gaseous PH2Me (name: methylphosphine) was studied in G0W0@ωB97X-D3(BJ)//ωB97X-D3(BJ) (remark: not checked against measurements), where its electron binding energy of occupied level 6, numbered downward from the highest with degenerate levels taken together equals 23.5 eV.